First-principles data

With r²SCAN, we obtain for trigonal Al2 As1 In4 P5 (P3m1, trigonal) an enthalpy of formation of -0.47 eV per atom.
Calculations on trigonal Al1 As2 In3 Sb2 (P3m1, trigonal) with PET-OMat-S (machine-learned potential) yield a mean atomic volume of 31.4 Å^3/atom.